Calculations on Cr on Ti's site in TiSi [Pnma] with r²SCAN yield a Cr Bader charge of 0.66 e, a Cr site moment, m(Cr) of 2.50 Bohr magnetons, an Ω_rel of -2.3 Å³, a minimum Cr-Si distance of 2.53 Å and a minimum Cr-Ti distance of 3.21 Å.

Calculations on the band of the symmetric C-H stretch of CH2 bonded to C and O (one mode per cell) at the reacting site after the step O-H* + SiMe3(OEt) → O-SiMe2(OEt)* + CH4 on hydroxylated α-cristobalite SiO2(101) (single silanols, 4.9 OH/nm²) (1.6 nm² cell) with r²SCAN+rVV10 (remark: such values missed their lab check in r2SCAN+rVV10; the product may have lower forms) yield a harmonic vibrational wavenumber ν̃ of 2995 1/cm, a fundamental frequency in the Morse oscillator model of 2861 1/cm and a harmonic wavenumber with deuterium substituted for hydrogen of 2174 1/cm.

Calculations on an added bromine atom in amorphous Ta36Si14N50 (in one cell, at the highest saddle of the easiest endless path, with nearby atoms Si 2.30, Ta 2.48, N 2.53, Ta 2.60, N 2.63, Ta 2.70, Ta 3.01 Å away, without zero-point energy) with RPBE on rescaled r²SCAN geometries (remark: not checked against measurements; for H in metallic glasses such barriers are mostly above the measured ones; a learned potential made the glass) yield an overall activation barrier per atom for permeation from Br2 in the gas phase of 4.69 eV.

With r²SCAN, we obtain for a •N≡Ga3 dangling bond with an added F, near the interface of SiO2 on polar-face Al0.25Ga0.75N (1.1 Å into the Al0.25Ga0.75N from interface 2, the N face, (000-1), of Al0.25Ga0.75N against SiO2) (remark: one site in one model; shallow levels aren't counted; a lower structure may be missing; the passivant doesn't stay bonded at the defect; the defect moves or rebonds away from this site; the carrier is trapped on other atoms nearby) a stable charge state q at E_F = E_V (Al0.25Ga0.75N) of 1 e and a most stable defect charge when the Fermi energy is at the bottom of the Al0.25Ga0.75N conduction band of -2 e.

Calculations on thermal ALD of ZrSi2 onto the Si-terminated ZrSi2(021) substrate (c < a < b axis convention) from Zr(N(CH3)2)4, then SiH3Cl (doses: 10 Pa for 2 s then 100 Pa for 10 s, with 5 s purges) with a mean-field microkinetic model on RPBE//rev-vdW-DF2 (worse than guessing on published processes) (remark: this model missed its lab check; growth from the precursor alone may be false; the model has no sink for the precursor's carbon, so any that stays limits growth; saturation is unsure, as dense layers rebuild the surface; no growth of ZrSi2; that may be false, as this functional puts deposition too far uphill) yield a net growth per cycle (GPC) of Si at 100 °C of 0.00 atoms/nm², a net growth per cycle (GPC) of Zr at 100 °C of 0.00 atoms/nm², a net growth per cycle (GPC) of Si at 200 °C of 0.00 atoms/nm², a net growth per cycle (GPC) of Zr at 200 °C of 0.00 atoms/nm², a net growth per cycle (GPC) of Si at 300 °C of 0.00 atoms/nm² and a net growth per cycle (GPC) of Zr at 300 °C of 0.00 atoms/nm².

With r²SCAN+rVV10//rev-vdW-DF2, we obtain for the reaction Al(CH3)3* + WOF4* → Al(CH3)3F* + WOF3* on W(110) (remark: the same calculation in rev-vdW-DF2 missed its lab check; further bonds break past the saddle) an energy barrier measured from the isolated adsorbed reactants of 0.31 eV.

Calculations on Pt on Ta's site in ferroelectric LiTaO3 [R3c] with HSE06 yield a nearest-neighbour Pt–O distance, charge state -3 of 2.01 Å and a Pt off-site displacement, q = -3 of 0.08 Å.

Calculations on B on C's site next to P on Si's site in 4H-SiC [P63mc] (4H polytype, charge +1, spin 1/2, on the quasi-cubic site of C and the quasi-cubic site of Si, about C1 symmetry, nucleus: Si with 3 C at 1.87 to 1.91 Å and 1 B at 2.00 Å, 2.0 Å from the atom with the most spin) with HSE06 (remark: the isotropic part lacks core polarization) yield an isotropic hyperfine interaction with the ²⁹Si nucleus of 1.86 MHz and an anisotropic HF interaction constant b for ²⁹Si (defined by A∥ = a + 2b) of -13.4 MHz.

With RPBE + transition-state theory with a kT/h prefactor, we obtain for an N(Si)2(Ga) dangling-bond defect near the interfaces of Si3N4 with the polar faces of Al0.25Ga0.75N (1.5 Å into the amorphous Si3N4 from interface 1, the metal face, (0001), of Al0.25Ga0.75N against Si3N4, total charge 0, reaction: N-H → bare N + H on a nearby anion) (remark: one path at one site in one model; not checked against measurements) a decadic logarithm of the forward rate constant in 1/s, corrected for zero-point energy, at 125 °C of 10.9 and a decadic logarithm of the forward rate constant in 1/s, corrected for zero-point energy, at 400 °C of 12.0.

With RPBE on r²SCAN geometries, we obtain for La migration by the vacancy mechanism in RhAl [Pm-3m] (on Al's site, paired with a vacancy of Al) (remark: not checked against measurements) a binding energy of the solute–vacancy pair (positive values mean binding) of 0.43 eV.

With optB88-vdW//rev-vdW-DF2, we obtain for the reaction Rh(cod)(Cp)* + O* → Rh(cyclo[CCHCHCHCH])(cod)* + OH* on Rh(111) precovered with 7.6 O per nm² (1.57 nm² cell, cod: 1,5-cyclooctadiene) (remark: the same calculation in rev-vdW-DF2 missed its lab check on clean surfaces' barriers; the layer rearranges into a higher form than its reference, and a lower one may exist; the layer has a lower arrangement that the search missed; the search may have missed a lower arrangement of the layer) an energy barrier measured from the isolated adsorbed reactants of 0.68 eV.

Calculations on the Ti(La) defect in hexagonal lanthanum sesquioxide [P-3m1] (net spin 0 μB at charge +1 and 1 μB at charge 0) with HSE06 (remark: such energies were too low in their lab check) yield a vertical photoionization energy for electron emission from charge state 0 of 2.65 eV.

Calculations on an isolated Bi atom on 2×1-reconstructed Si(100) with each dimer atom capped by one H with transition-state theory on HSE06//r²SCAN+rVV10 (remark: the same calculation in r2SCAN+rVV10 missed its lab check on barriers; the prefactor is assumed, and may be tenfold off) yield a per-path rate constant for hopping in the lowest-barrier direction at 25 °C of 4.1e-20 s⁻¹, a per-path rate constant for hopping in the lowest-barrier direction at 100 °C of 1.5e-13 s⁻¹, a per-path rate constant for hopping in the lowest-barrier direction at 250 °C of 5e-06 s⁻¹ and a per-path rate constant for hopping in the lowest-barrier direction at 400 °C of 0.078 s⁻¹.

With harmonic transition-state theory on r²SCAN+rVV10//rev-vdW-DF2, we obtain for Al-terminated Ni2Al3(10-11): AlH2(N(CH3)2)* -> AlH(N(CH3)2)* + H* (remark: the same calculation in rev-vdW-DF2 missed its lab check on barriers) a log10 k_f(200 °C) in s⁻¹ of 7.7, a log10 k_f(300 °C) in s⁻¹ of 8.7, a log10 k_f(400 °C) in s⁻¹ of 9.4, a common logarithm of the rate constant of the back reaction in s⁻¹ per site, at 300 °C and unit coverages of 8.5 and a log10 γ at 300 °C, γ = reaction probability per gas-surface collision of 0.0.

With HSE06, we obtain for Fe on Ga's site next to P on N's site in wurtzite GaN [P63mc] (charge 0, spin 5/2, about C3v symmetry, nucleus: Ga with 3 N at 1.93 to 1.94 Å and 1 P at 2.22 Å, 3.69 Å from the atom with the most spin, mean of 3 alike) (remark: the isotropic part lacks core polarization) a gallium-69 contact hyperfine constant of 4.76 MHz and an anisotropic part (A∥ − a_iso)/2 of the ⁶⁹Ga hyperfine interaction of 1.32 MHz.

With r²SCAN molecular dynamics, we obtain for the recoil ejection of N from the surface of initially bare cubic TaN(100), then modified (added O: 5.2 per nm²) (kick along the outward normal to the N atom, which has 3 N-Ta bonds to the surface and lies 0.81 Å below the highest atom, 0.77 nm² cell at 0 K) (remark: not checked against measurements; r2SCAN probably overstates the slab's magnetism; a weaker kick sends it skimming sideways, and might free it in the end) a threshold energy for recoil ejection of 9.88 eV and a threshold recoil energy / frozen-atom removal energy of 1.23.

With r²SCAN+rVV10, we obtain for diamond(100)-(2×1), with one H on each dimer atom, after replacing 11.9 H per nm² by Cl (1.01 nm² cell) (remark: this method missed its lab check on level shifts) a modification-induced vacuum level shift, measured against the potential deep inside the slab of 2.42 eV.

Calculations on the Os(Si) defect in β-trisilicon tetranitride (charge +2, spin 1, about Cs symmetry, nucleus: N with 2 Si at 1.76 to 1.79 Å and 1 Os at 1.86 Å, 1.86 Å from the atom with the most spin, mean of 2 alike) with HSE06 (remark: the ground state is unsure) yield a ¹⁴N isotropic hyperfine coupling constant of 2.18 MHz, an axial part b of the ¹⁴N hyperfine interaction (A∥ = a_iso + 2b) of 4.86 MHz, a Voronoi spin population of the atom of 0.214 electrons, a PAW-sphere s spin population of the atom of 0.004 electrons and a p-projected spin magnetization within the atom's PAW sphere of 0.133 electrons.

Calculations on the decomposition of surface-bound HCOOH to surface-bound COOH and H on Ru(0001) with 9.8 coadsorbed O atoms per nm² (1.02 nm² cell) with harmonic transition-state theory on r²SCAN+rVV10//rev-vdW-DF2 (remark: the same calculation in rev-vdW-DF2 missed its lab check on clean surfaces' barriers; the barrier may be too high, as the path starts above the reactants' lowest state) yield a log10 k_f(200 °C) in s⁻¹ of 1.7, a log10 k_f(300 °C) in s⁻¹ of 3.6, a log10 k_f(400 °C) in s⁻¹ of 4.9 and a common logarithm of the rate constant of the back reaction in s⁻¹ per site, at 300 °C and unit coverages of 4.7.

Calculations on an In atom (neighbours O at 2.09, 2.12, 2.13, 2.26, 2.35 and 2.62 Å; nearest metal Ga at 3.10 Å; 5.3 Å from the defect) at an O vacancy (charge +1; the missing O was bonded to 1 In and 2 Ga; nearest metals Ga at 2.0 Å, In at 2.0 Å, Ga at 2.5 Å, Ga at 3.0 Å and Ga at 3.4 Å) in amorphous In-Ga-O with In:Ga = 1:2 with LAK on r²SCAN geometries (remark: a learned potential made the glass; this form is never the stable one in HSE06) yield an integrated s spin density within the atom's PAW sphere of 0.003 electrons, a p-projected spin density integrated over the atomic PAW sphere of 0.001 electrons and a d component of the site-projected spin magnetisation (PAW sphere) of 0.000 electrons.

With r²SCAN on HSE06 geometries, we obtain for Ge(Al)-Ge(Al) in α-aluminum(III) oxide [R-3c] (charge +1, spin 1/2, about C3 symmetry, nucleus: O with 4 Al at 1.85 to 1.98 Å, 4.14 Å from the atom with the most spin, mean of 3 alike) (remark: this charge is never the stable one; in a test radical the isotropic part was over 25% off the all-electron value) an isotropic hyperfine parameter a for ¹⁷O of -4.80 MHz and a ¹⁷O dipolar hyperfine coupling T (A∥ = a_iso + 2T) of -0.76 MHz.

Calculations on the Ag(In) defect in cubic diindium trioxide (on the In site with 6 O neighbours at a mean 2.19 Å, net spin 1 μB at charge +1 and 0 μB at charge 0, in a metastable form at charge +1) with r²SCAN (remark: such energies were too low in their lab check) yield a vertical emission energy for radiative capture of an electron by the defect in charge state +1 of 0.59 eV.

With r²SCAN, we obtain for an O atom (bonded to 3 Ga at 1.85 to 1.91 Å) in amorphous In-Ga oxide (In:Ga = 1:5) (defect-free, quenched sample 4) (remark: such values missed their lab check; a learned potential made the glass) an oxygen-17 quadrupolar coupling C_Q of 5.31 MHz and an EFG asymmetry parameter η of 0.33.

Calculations on the elementary step CH2NH* → CH2N* + H* on the Al/Cu-terminated θ-CuAl2(101) surface with harmonic transition-state theory on optB88-vdW//rev-vdW-DF2 (remark: the same calculation in rev-vdW-DF2 missed its lab check on barriers) yield a log10 k_f(200 °C) in s⁻¹ of 2.0, a log10 k_f(300 °C) in s⁻¹ of 4.0, a log10 k_f(400 °C) in s⁻¹ of 5.4, a common logarithm of the rate constant of the back reaction in s⁻¹ per site, at 300 °C and unit coverages of 2.8 and a log10 γ at 300 °C, γ = reaction probability per gas-surface collision of -0.1.